DFT results

At the DFT (r2SCAN) level, Sr$_{3}$V$_{2}$O$_{8}$ (strontium orthovanadate) in C2 (+0.8% biaxial strain in the (001) plane) (remark: doubtful) shows a hole mass (harmonic mean over directions) of 2.169 m_e.

At the DFT-PBEsol level, RbLiAg2Se2 in C2/m shows a hole mass (harmonic mean over directions) of 0.601 m_e, a shear modulus (Hill average) of 6.83 GPa, a Young's modulus (Hill average) of 17.01 GPa, a Poisson's ratio (Hill average) of 0.246 and a longitudinal speed of sound in a polycrystal of 2.181 km/s.